DFT results

## amorphous oxide of In and Zn in the atomic ratio 1:1, In atom (bonded to 6 O at 2.07 to 2.62 Å), defect-free, quenched sample 7
LAK on r2SCAN geometries results
remark: such values missed their lab check, which had only other elements; a learned potential made the glass
QCC C_Q for In-115: 280 MHz

## a-In–Ga–Zn–O with cation ratio In:Ga:Zn = 3:2:1, In atom (bonded to 5 O at 2.01 to 2.35 Å), defect-free, quenched sample 8
r2SCAN with semicore states results
remark: such values missed their lab check, which had only other elements; a learned potential made the glass
QCC C_Q for In-115: -326 MHz

## amorphous oxide of In and Zn in the atomic ratio 2:1, In atom (bonded to 6 O; 3.43 Å from the defect) at an O vacancy holding one H (charge +1; as H on metal; the missing O was bonded to 4 In; nearest metals In at 2.1 Å, In at 2.2 Å, In at 2.4 Å, In at 2.8 Å and Zn at 3.7 Å)
LAK on r2SCAN geometries results
remark: such values missed their lab check, which had only other elements; a learned potential made the glass; the structure isn't a minimum in HSE06
QCC C_Q for In-115: -240 MHz

## a-In–Ga–Zn–O with cation ratio In:Ga:Zn = 10:1:1, In atom (bonded to 6 O; 3.23 Å from the defect) at an O vacancy with one H 3.6 Å away (charge -1; as H on metal; the missing O was bonded to 3 In and 1 Zn; the metals nearest to the vacant site are In at 1.7 Å, In at 2.0 Å, In at 2.3 Å, In at 3.5 Å and In at 3.9 Å)
r²SCAN results
remark: such values missed their lab check, which had only other elements; a learned potential made the glass; it may ionize in a larger cell; metals trap two of the electrons, and in HSE06 such forms are almost never as stable as charge +1
QCC C_Q for In-115: -182 MHz
quadrupolar asymmetry: 0.30

## amorphous In-Ga-Zn oxide (In:Ga:Zn = 2:1:3), In atom (bonded to 5 O and 1 H; to 6 O without the defect; 2.03 Å from the defect) at an O vacancy holding one H (charge +1; as H on metal; the missing O was bonded to 2 In and 1 Ga; nearest metals In at 2.1 Å, In at 2.3 Å, Ga at 2.7 Å, Zn at 3.0 Å and Ga at 3.2 Å)
r²SCAN results
remark: such values missed their lab check, which had only other elements; a learned potential made the glass; includes a lasting rearrangement of the glass; the sign means little, as η is near 1
QCC C_Q for In-115: -199 MHz
quadrupolar asymmetry: 0.98

## a-In–Ga–Zn–O with cation ratio In:Ga:Zn = 1:4:1, In atom (bonded to 5 O and 1 H; to 6 O without the defect; 2.00 Å from the defect) at an O vacancy holding one H (charge -1; as H on metal; the missing O was bonded to 1 In, 1 Ga and 2 Zn; nearest metals Zn at 1.9 Å, Zn at 2.0 Å, Ga at 2.2 Å, In at 2.2 Å and Ga at 3.4 Å)
HSE06 on r2SCAN geometries results
remark: such values missed their lab check, which had only other elements; a learned potential made the glass; metals trap two of the electrons, and in HSE06 such forms are almost never as stable as charge +1; includes a lasting rearrangement of the glass
QCC C_Q for In-115: 261 MHz

## a-In–Ga–Zn–O with cation ratio In:Ga:Zn = 1:3:6, In atom (bonded to 5 O; 3.86 Å from the defect) at interstitial H (charge +1; as a hydroxyl; nearest metals Zn at 2.4 Å, Zn at 2.4 Å, Zn at 2.6 Å, Ga at 2.8 Å and Zn at 2.8 Å)
LAK on r2SCAN geometries results
remark: such values missed their lab check, which had only other elements; a learned potential made the glass; includes a lasting rearrangement of the glass
QCC C_Q for In-115: 313 MHz

## amorphous oxide of In and Zn in the atomic ratio 1:3, In atom (bonded to 6 O; 2.46 Å from the defect) at interstitial H (charge +1; as a hydroxyl; nearest metals Zn at 2.4 Å, In at 2.5 Å, Zn at 2.5 Å, In at 2.6 Å and Zn at 3.0 Å)
r²SCAN results
remark: such values missed their lab check, which had only other elements; a learned potential made the glass
QCC C_Q for In-115: 224 MHz
quadrupolar asymmetry: 0.39

## amorphous In2O3, In atom (bonded to 4 O and 1 H; to 5 O without the defect; 2.39 Å from the defect) at an O vacancy holding two H (charge +2; as one H on metal and a hydroxyl; the missing O was bonded to 4 In; nearest metals In at 2.0 Å, In at 2.3 Å, In at 2.4 Å, In at 2.9 Å and In at 4.0 Å)
LAK on r2SCAN geometries results
remark: such values missed their lab check, which had only other elements; a learned potential made the glass
QCC C_Q for In-115: -178 MHz

## a-In–Ga–Zn–O with cation ratio In:Ga:Zn = 1:2:1, In atom (bonded to 6 O at 2.04 to 2.41 Å), defect-free, quenched sample 8
r2SCAN with semicore states results
remark: such values missed their lab check, which had only other elements; a learned potential made the glass
QCC C_Q for In-115: -333 MHz

## a-In–Ga–Zn–O with cation ratio In:Ga:Zn = 4:1:1, In atom (bonded to 5 O; 3.50 Å from the defect) at an O vacancy with one H 3.6 Å away (charge -1; as H on metal; the missing O was bonded to 2 In, 1 Ga and 1 Zn; the metals nearest to the vacant site are Zn at 1.8 Å, In at 1.8 Å, Zn at 2.5 Å, In at 2.7 Å and In at 3.5 Å)
HSE06 on r2SCAN geometries results
remark: such values missed their lab check, which had only other elements; a learned potential made the glass; it may ionize in a larger cell; metals trap two of the electrons, and in HSE06 such forms are almost never as stable as charge +1
QCC C_Q for In-115: -251 MHz

## a-In–Ga–Zn–O with cation ratio In:Ga:Zn = 3:1:1, In atom (bonded to 5 O at 2.04 to 2.19 Å), defect-free, quenched sample 7
LAK on r2SCAN geometries results
remark: such values missed their lab check, which had only other elements; a learned potential made the glass
QCC C_Q for In-115: 306 MHz

## amorphous oxide of In and Zn in the atomic ratio 5:1, In atom (bonded to 5 O; 3.39 Å from the defect) at an O vacancy (charge +2; the missing O was bonded to 3 In and 1 Zn; nearest metals Zn at 1.3 Å, In at 2.3 Å, In at 2.4 Å, In at 2.9 Å and Zn at 3.2 Å)
HSE06 on r2SCAN geometries results
remark: such values missed their lab check, which had only other elements; a learned potential made the glass; includes a lasting rearrangement of the glass
QCC C_Q for In-115: 164 MHz

## amorphous oxide of In and Ga in the atomic ratio 2:1, In atom (bonded to 6 O at 2.06 to 2.26 Å), defect-free, quenched sample 3
LAK on r2SCAN geometries results
remark: such values missed their lab check, which had only other elements; a learned potential made the glass
QCC C_Q for In-115: -186 MHz

## amorphous InGaZnO4 quenched at 3 K/ps, In atom (bonded to 6 O; 3.58 Å from the defect) at an O vacancy holding one H (charge -1; as H on metal; the missing O was bonded to 2 Ga and 2 Zn; nearest metals Ga at 1.6 Å, Zn at 1.7 Å, Zn at 2.0 Å, Ga at 2.5 Å and Zn at 3.4 Å)
HSE06 on r2SCAN geometries results
remark: such values missed their lab check, which had only other elements; a learned potential made the glass; it may ionize in a larger cell; metals trap two of the electrons, and in HSE06 such forms are almost never as stable as charge +1
QCC C_Q for In-115: 160 MHz

## amorphous oxide of In and Ga in the atomic ratio 3:1, In atom (bonded to 4 O at 2.00 to 2.22 Å), defect-free, quenched sample 7
LAK on r2SCAN geometries results
remark: such values missed their lab check, which had only other elements; a learned potential made the glass
QCC C_Q for In-115: -413 MHz